Calculated properties

Q: What does transition-state theory on optB88-vdW//r2SCAN+rVV10 give for MoO2Cl2 adsorbed on a full inhibitor layer of 3-hexyne (bound by hexyne + H* → C6H11*; 2.7 per nm²) on amorphous TiO2 with 4.1 OH per nm² (1.46 nm² cell) (remark: not checked against measurements; one patch of a glass that a learned potential made; with estimated vibrations)?
A: The activation energy of non-dissociative desorption at 400 °C (Arrhenius) is 0.67 eV, the log10 of the rate coefficient for molecular desorption in s⁻¹ at 250 °C is 10.8, the log10 of the rate coefficient for molecular desorption in s⁻¹ at 400 °C is 12.3 and the log10 of the rate coefficient for molecular desorption in s⁻¹ at 550 °C is 13.2.